Task: estimate the DD-PBE0 on HSE06 geometries result for Ca on Hf's site next to Ti on Hf's site in monoclinic HfO2 in P21/c (charge -1, spin 1/2, about C1 symmetry, nucleus: O with 3 Hf at 2.05 to 2.13 Å, 2.73 Å from the atom with the most spin) (remark: this charge is never the stable one).
Answer: Fermi contact hyperfine coupling a_iso of ¹⁷O -3.94 MHz, ¹⁷O anisotropic HFCC A_aniso (A∥ = A_iso + 2A_aniso) -3.66 MHz and site spin magnetisation (Voronoi-cell integration) 0.020 electrons

Task: estimate the r²SCAN result for a Ti atom (bonded to 1 C at 2.15 Å, 2 O at 2.22 to 2.28 Å and 2 Al at 2.93 to 3.14 Å; bonded to the added O; in the electrode's outer plane) at interstitial O (1.2 Å outside the electrode's outer plane) in a stack of amorphous HfO2 sandwiched between Ti3AlC(001) electrodes (remark: one small model of the interface; includes a wider rearrangement of the stack; the stack's own moments are left out).
Answer: q_Bader(Ti) in the ground state 1.19 e

Q: What does rev-vdW-DF2 give for I-precovered Rh(111) (3.8 I per nm²) with adsorbed Rh(CH2CHCH2)2 (1.57 nm² cell) (remark: this method missed its lab check on clean surfaces)?
A: The formation energy relative to Rh(s), CH4(g) and H2(g) is 5.57 eV.

Task: estimate the harmonic transition-state theory on RPBE//rev-vdW-DF2 result for the step Ru(acac)2(CO)2* → Ru(acac)(CO)2* + acac* on an Ru(10-15) slab carrying 5.9 preadsorbed NH per nm² (1.69 nm² cell, acac: acetylacetonate) (remark: the layer rearranges into a higher form than its reference, and a lower one may exist; the search may have missed a lower arrangement of the layer; DFT didn't follow the whole path; may be too fast, as any rise to the separated fragments isn't counted).
Answer: common logarithm of the reaction probability per surface collision from the gas phase at 300 °C, layer blocking not included -19.0

Q: What does DD-RSH-CAM give for W_{Ga} in ordered Ga0.5Al0.5Sb in P-4m2 (an ordered alloy) (remark: spin-orbit coupling matters here, and is left out; less sure for a partly filled d or f shell)?
A: The (+1/0) thermodynamic transition level above the valence band edge is 0.59 eV, the (+1/0) thermodynamic transition level below the conduction band edge is 0.57 eV, the (0/−1) thermodynamic transition level above the valence band edge is 1.02 eV and the (0/−1) thermodynamic transition level below the conduction band edge is 0.14 eV.

Q: What does r2SCAN+rVV10 give for the band of the symmetric B-Cl stretch of Cl bonded to B (mixed with the motion of the slab's own bonds; Si-B stretch of B bonded to two Cl and Si; one mode per cell) at the reacting site after the step BCl3(g) → BCl2* + Cl* (at the two atoms of one dimer (bare Si and bare Si)) on H/Si(001)-(2×1) (fully covered apart from the reacting sites) (2.4 nm² cell) (remark: the product may have lower forms)?
A: The contribution of the assigned motion to the band is 37 %.

Task: estimate the HISS result for an As dangling bond (backed by one Al, one Ga and one In) near the interface of Al2O3 on As-terminated In0.5Ga0.5As(001) (1.1 Å into the In0.5Ga0.5As from interface 1, the upper As-terminated (001) face of In0.5Ga0.5As against Al2O3, total charge 0, reaction: As-H + H2O → As-OH + H2) (remark: one path at one site in one model; an end point may not be fully relaxed; may include a change elsewhere in the stack; the path dips below its end; not checked against measurements).
Answer: product-state energy referenced to the isolated neutral passivated defect and gaseous H2O 1.47 eV

Q: What does PBE0-D3(BJ) on r2SCAN+rVV10 geometries give for the reaction Si-O + HBr → Si-Br + H-O of one molecule with one Si-O bond in amorphous phase of Hf2Si2O5N2 (at one 1.67 Å bond picked as typical, with the attacked Si bonded to 2 O and 2 N, and the leaving O to 2 Si at an angle of 129° to the bond) (remark: a learned potential made the glass; the highest of 2 saddles)?
A: The calculated Eg(Γ) at the transition state is 4.78 eV.

Q: What does r2SCAN+rVV10 give for barium-doped Hf0.5Zr0.5O2, monoclinic P21/c polymorph, 3.12% cation-site substitution, 1.56% of O sites vacant as compensation (clamped to the polar phase's (001) plane at +3% biaxial strain, in its own lowest orientation, one quasi-random Zr16Hf15BaO63 cell)?
A: The σin-plane, mean (+ tensile, − compressive) is 3.1 GPa.

Q: What does HSE give for Sn on Ga's site with added H near the interface of amorphous Al2O3 on β-Ga2O3(-201) (0.5 Å into the β-Ga2O3 from interface 1) (remark: one site in one model; includes a wider rearrangement of the stack; not checked against measurements)?
A: The binding energy (positive if bound) relative to interstitial H 4.3 Å into the β-Ga2O3 (Fermi level at the CBM of β-Ga2O3) is 1.87 eV.

Task: estimate the B3LYP-D4/C-PCM result for the intermediate in the aqueous oxidation of the Si-C bond of SiF3-CH2SiH3 (a cluster model of SiC or SiCO) by H2SO5 (3 further explicit waters, etchant at 1 mol/L, its parts already together, multistep oxidation; at this point: adduct).
Answer: Si–C distance to the leaving group 1.850 Å, Si–O bond distance (new bond) 1.910 Å and entering group–reaction centre–leaving group bond angle 93 deg

Task: estimate the r2SCAN+rVV10 result for the reaction H(g) + Cl* → HCl(g) (abstraction by a radical) at a surface Sn atom next to Ge on Ge(001)-(2×1)-Cl surface (2.56 nm² cell).
Answer: zero-point correction to Ea from the adsorbed state -0.02 eV, ΔE_ZPE of the TS with respect to the separated reactants 0.01 eV, zero-point vibrational energy (ZPVE) correction to the adsorption energy of the reactant before it reacts 0.03 eV and difference in zero-point energy between the separated products and the separated reactants (products minus reactants) 0.15 eV

Q: What does r2SCAN with HSE06 band edges give for Sr on Zr's site in PbZrO3 in Pbam (with the pure elements as reservoirs) (remark: not checked against measurements)?
A: The midgap formation energy is 4.06 eV and the preferred defect charge q with the electron chemical potential at mid-gap is -2 e.

Q: What does PBEsol ΔSCF on r2SCAN+rVV10 geometries give for a surface O atom (bonded to H and Si, and to Mg of the adsorbate; 0.4 Å below the adsorbate-free surface's top heavy atom; one of 2 alike) beside intact adsorbed MgCp2 on OH-terminated amorphous SiO2 (4.1 OH nm⁻²) (coverage 0.69 per nm²) (remark: its lab check passed, but had no case like this; one small patch, and a learned potential made the glass; the surface is metastable, as it has a lower form; partly dissociated, with a bond stretched by over 18%)?
A: The O 1s BE (vs. E_vac of the adsorbate-free surface, one-point calibration to experiment) is 538.31 eV and the XPS chemical shift of O 1s from the substrate component is 0.15 eV.

Task: estimate the HSE06 on r2SCAN geometries result for an O atom (bonded to 3 Ga; 3.92 Å from the defect) at interstitial H (charge -1; as a hydroxyl; nearest metals Ga at 2.3 Å, Ga at 2.5 Å, Ga at 2.7 Å, Ga at 2.8 Å and Ga at 3.0 Å) in Ga2O3 (amorphous) (remark: such values missed their lab check; a learned potential made the glass; metals trap two of the electrons; includes a lasting rearrangement of the glass).
Answer: C_Q(¹⁷O) 4.28 MHz

Task: estimate the RPBE//r2SCAN+rVV10 result for the ligand transfer F* + AlCl(CH3)2 → CH3* + AlFCl(CH3), which hands CH3 to a top Sc atom (originally bonded to 5 F; already with 1 CH3 in place of as many F) on ScF3(100) at its fivefold site (1.62 nm² cell) (remark: not checked against measurements; a state may be metastable).
Answer: reaction energy from the separated reactants to the separated products, in the surface's lowest form found 1.21 eV